DFT results

| compound | case | method | remark | result |
|---|---|---|---|---|
| second intermediate in the aqueous cleavage of the Ge-Ge bond of GeH(OH)2-GeH3 (a cluster model of germanium) by NH2O⁻ | 3 further explicit waters, etchant at 1 mol/L, associative path; at this point: with the bond broken and a new group on the center | ωB97M-V/SMD//B3LYP-D4 | - | IAO charge on the central Ge atom 1.48 e; IAO atomic charge on the departing Ge atom -0.39 e |
| the intermediate in the aqueous cleavage of the Ge-Ge bond of GeH(GeH3)(OH)-GeH3 (a cluster model of germanium) by water (helped by H3PO4) | 3 further explicit waters, etchant at 1 mol/L, direct path with no adduct; at this point: with the bond broken and a new group on the center | ωB97M-V/SMD//B3LYP-D4 | - | IAO charge on the central Ge atom 1.03 e; IAO atomic charge on the departing Ge atom -0.31 e |
| fourth transition state in the aqueous oxidation of the Ge-Si bond of Ge(OH)3-SiH3 (a cluster model of SiGe) by H2O2 with HCl | 3 further explicit waters, etchant at 1 mol/L, its parts already together, multistep oxidation; at this point: Ge-O forms, O-O breaks and 2 H transfers | ωB97M-V/SMD//B3LYP-D4 | - | IAO charge on the central Ge atom 1.02 e; IAO atomic charge on the departing Si atom 1.02 e; WBI of the forming Ge–O bond 0.36 |
| third transition state in the aqueous cleavage of the Ge-Ge bond of Ge(OGeH3)3-GeH3 (a cluster model of germanium under its native oxide) by F⁻ | 3 further explicit waters, etchant at 1 mol/L, associative path; at this point: Ge-O forms | ωB97M-V/SMD//B3LYP-D4 | the vibrations don't confirm a saddle | IAO charge on the central Ge atom 1.79 e; IAO atomic charge on the departing Ge atom -0.41 e; WBI of the forming Ge–O bond 0.03 |
| second transition state of Ge-Si bond rupture in the wet etching of SiGe by aqueous OH⁻ (cluster model GeH2(SiH3)-SiH3) | 4 further explicit waters, etchant at 1 mol/L, direct path with no adduct; at this point: H transfer | ωB97M-V/SMD//B3LYP-D4 | - | IAO charge on the central Ge atom 0.62 e; IAO atomic charge on the departing Si atom 0.01 e |
| intermediate in the aqueous cleavage of the Ge-Ge bond of GeH(GeH3)2-GeH3 (a cluster model of germanium) by water (helped by NH3) | 3 further explicit waters, etchant at 1 mol/L, direct path with no adduct; at this point: with the bond broken and a new group on the center | ωB97M-V/SMD//B3LYP-D4 | - | IAO charge on the central Ge atom 0.55 e; IAO atomic charge on the departing Ge atom -0.39 e; Ge-O Wiberg bond order (new bond) 0.70 |
| third transition state in the aqueous cleavage of the Ge-Ge bond of Ge(OGeH3)2(GeH3)-GeH3 (a cluster model of germanium under its native oxide) by HF2⁻ | 3 further explicit waters, etchant at 1 mol/L, direct path with no adduct; at this point: H transfer | ωB97M-V/SMD//B3LYP-D4 | - | IAO charge on the central Ge atom 1.39 e; IAO atomic charge on the departing Ge atom -0.20 e |
| second intermediate in the aqueous cleavage of the Ge-Ge bond of Ge(GeH3)(OH)2-GeH3 (a cluster model of germanium) by water | 4 further explicit waters, in pure water, associative path; at this point: with the bond broken and a new group on the center | ωB97M-V/SMD//B3LYP-D4 | - | IAO charge on the central Ge atom 1.34 e; IAO atomic charge on the departing Ge atom -0.39 e |
| intermediate of water-mediated Ge-Si bond cleavage in GeH2(SiH3)-SiH3 (SiGe cluster model) in aqueous solution | 6 further explicit waters, in pure water, direct path with no adduct; at this point: with the bond broken and a new group on the center | ωB97M-V/SMD//B3LYP-D4 | - | IAO charge on the central Ge atom 0.63 e; IAO atomic charge on the departing Si atom -0.25 e; Ge-O Wiberg bond order (new bond) 0.71 |
| third transition state in the aqueous cleavage of the Ge-Ge bond of Ge(GeH3)(OH)2-GeH3 (a cluster model of germanium) by HF2⁻ | 4 further explicit waters, etchant at 1 mol/L, associative path; at this point: H transfer | ωB97M-V/SMD//B3LYP-D4 | - | IAO charge on the central Ge atom 1.38 e; IAO atomic charge on the departing Ge atom -0.17 e |
| third transition state in the aqueous cleavage of the Ge-Ge bond of GeH(GeH3)(OH)-GeH3 (a cluster model of germanium) by HF with H3O⁺ | 3 further explicit waters, etchant at 1 mol/L, its parts already together, associative path; at this point: H transfer | ωB97M-V/SMD//B3LYP-D4 | - | IAO charge on the central Ge atom 1.07 e; IAO atomic charge on the departing Ge atom -0.20 e |
| intermediate of the aqueous GeH(SiH3)2-SiH3 + NH2O⁻ reaction (Ge–Si cleavage, SiGe cluster model) | 3 further explicit waters, etchant at 1 mol/L, direct path with no adduct; at this point: with the bond broken and a new group on the center | ωB97M-V/SMD//B3LYP-D4 | - | IAO charge on the central Ge atom 0.46 e; IAO atomic charge on the departing Si atom -0.31 e; Ge-O Wiberg bond order (new bond) 0.66 |